{"compound": "RbFeF3", "space_group": "C2/m, No. 12", "method": "r²SCAN", "theoretical energy gap [eV]": 0.7}
{"compound": "Hg2GeSe4", "space_group": "I-4, No. 82", "method": "G0W0 with spin-orbit coupling", "theoretical energy gap [eV]": 1.2, "expt.": "band gap = 1.17 eV (low-temperature tetragonal)"}
{"compound": "SrH2", "space_group": "P6/mmm, No. 191", "method": "HSEsol", "theoretical energy gap [eV]": 0.0}
{"compound": "La2GeI2", "space_group": "P-3m1, No. 164", "method": "r²SCAN", "theoretical energy gap [eV]": 0.6}
{"compound": "PbTa2O6", "space_group": "P4/mmm, No. 123", "method": "r²SCAN", "theoretical energy gap [eV]": 2.6}
{"compound": "Th2SeS3", "space_group": "Pmc21", "method": "DD-RSH-CAM with spin-orbit coupling", "theoretical energy gap [eV]": 1.2}
{"compound": "TlBSe3", "space_group": "Cc", "method": "HSEsol", "theoretical energy gap [eV]": 1.5}
{"compound": "Na3LiBe2F8", "space_group": "P-3m1, No. 164", "method": "GW (G0W0 from r²SCAN)", "theoretical energy gap [eV]": 12.6}
{"compound": "KCaAs", "space_group": "P6_3/mmc, No. 194", "method": "HSE06", "theoretical energy gap [eV]": 1.4}
{"compound": "Sr2FeTiO6", "space_group": "R-3m, No. 166", "method": "r²SCAN", "theoretical energy gap [eV]": 0.5}
{"compound": "Li2CdS2", "space_group": "P-4m2, No. 115", "method": "HSEsol", "theoretical energy gap [eV]": 3.2}
{"compound": "AgBPO2F5", "space_group": "P1, No. 1", "method": "HSE06", "theoretical energy gap [eV]": 5.5}
{"compound": "KMnAs", "space_group": "P4/nmm, No. 129", "method": "HSE06", "theoretical energy gap [eV]": 1.8}
{"compound": "β-NaFeO2-type MgSiN2", "method": "HSE06", "theoretical energy gap [eV]": 5.5, "expt.": "band gap = 5.6 eV (X-ray emission and absorption)"}
{"compound": "BiTe", "space_group": "P-3m1", "method": "r²SCAN+D4", "theoretical energy gap [eV]": 0.0}
{"compound": "Li2ZnGeSe4", "space_group": "I-4, No. 82", "system": "start: r²SCAN", "method": "GW (G0W0 from r²SCAN)", "theoretical energy gap [eV]": 3.5, "expt.": "Li2ZnGeSe4 (monoclinic, Pc): band gap = 1.86 eV"}